Calculated properties

RPBE gives SiO₂ (P3₁21) (α-quartz phase, tensile loading in the [10-11] direction, remaining stresses relaxed to zero) (remark: the same calculation in r2SCAN missed its lab check; the indices depend on the axes' setting, which may be turned 180° about c from the usual one) a tensile σ_ideal (first true-stress peak) of 42.2 GPa.